Mg3CdTe4 [P-43m], substitutional As impurity at the Mg site, chemically ordered alloy; r²SCAN+rVV10; Bader charge of the As atom in charge state +1: 0.31 e; Bader charge of the As atom in charge state 0: 0.17 e; Bader charge of the As atom in charge state -1: -0.22 e; Bader charge of the As atom in charge state -2: -0.71 e